Calculated properties

## pyrochlore lanthanum stannate
G0W0+BSE results
refractive index at 589 nm with excitons: 2.067

## MgY2Ag in P4/mmm, tetragonal
DFT-PBEsol results
volume: 24.5 Å³/atom

## Cu2GeSeTe2 in Cmc21
BEEF-vdW results
remark: doubtful: it includes the strain energy of another functional's geometry
formation energy: -0.10 eV/atom

## Mn3Ga5 in Pmmm, orthorhombic
SevenNet-l3i5 (machine-learned potential) results
remark: without LO-TO splitting
highest zone-center phonon: 205 cm-1

## SrNiBr6 in R-3, rhombohedral
DFT-HSE06 results
elastic constant C33: 40.50 GPa
elastic constant C44: 10.90 GPa
Poisson's ratio (Hill average): 0.336
longitudinal speed of sound in a polycrystal: 2.684 km/s
transverse speed of sound in a polycrystal: 1.334 km/s
elastic Debye temperature: 143.7 K

## Ag3TlHfS4 in P-43m, cubic
BEEF-vdW results
electron effective mass: 0.52 m_e

## ordered Hg0.4Zn0.6Te in I-4m2, tetragonal, biaxial ε∥ = -1.5%, (001) plane
DFT-PBEsol results
volume: 30.2 Å³/atom

## Ni3Ag in Pmm2
HISS results
remark: doubtful: the cell isn't fully relaxed
volume: 14.0 Å³/atom